Within r²SCAN+U shifted to the HSE06 gap, orthorhombic CsBaCrF$_{6}$ (Imma) is found to have a zero-frequency electronic refractive index of 1.49, an electronic part of the relative permittivity (ε$_{el}$) of 2.23, a real refractive index (589 nm) of 1.50, a zero-frequency electronic birefringence Δn(0) of 0.023, a birefringence (λ = 589 nm) of 0.023 and a V-number of 76.
Within HSE06, rhombohedral GdScO$_{3}$ (R$\bar{3}$c) is found to have a theoretical lowest direct bandgap of 5.47 eV.
HfPtAu (I4mm) was studied in r2SCAN, where its compression modulus equals 191 GPa.
Within r2SCAN, orthorhombic La$_{6}$CuAu$_{5}$ (Immm) is found to have a spectral reflectance R(λ) at 450 nm of 45 %, a spectral reflectance R(λ) at 550 nm of 69 %, a spectral reflectance R(λ) at 633 nm of 57 % and a spectral reflectance R(λ) at 650 nm of 56 %.
Within r²SCAN+rVV10, alpha-AuSe (C2/m) is found to have an imaginary part of the interband dielectric function at 3 eV of 8.2 and an imaginary part of the interband dielectric function at 5 eV of 9.6.
Within r²SCAN+rVV10 shifted to the HSE06 gap, triclinic C$_{24}$H$_{16}$CuF$_{6}$O$_{4}$ (P$\bar{1}$) is found to have a direct absorption edge (α = 1 μm⁻¹) of 3.40 eV, a theoretical absorption edge offset above E$_{g}$ of 0.39 eV, a direct absorption edge (α = 10 μm⁻¹) of 3.64 eV, an α$_{dir}$(589 nm) of 0.00 per μm and a photovoltaic efficiency limit of a 0.5 μm film from direct optical transitions of 1.7 %.
monoclinic Ba$_{3}$In$_{2}$Ga$_{2}$ (C2/m) was studied in r2SCAN, where its absolute value of eQV_zz/h at the gallium nucleus equals 14.9 MHz and its highest-frequency Ga NQR line equals 7.73 MHz.
Within r2SCAN, Sc3CoGa3Ge2 (P-62m) is found to have a formation energy from the elements of -0.70 eV/atom.